Simulation summary

With GGA-PBEsol, we obtain for rhombohedral CdInAlO4 in R3m, rhombohedral a CBM effective mass of 0.22 m₀. Calculations on TlSe-type TlInS2 in I4/mcm with GGA-PBEsol yield a CBM effective mass of 0.37 m₀.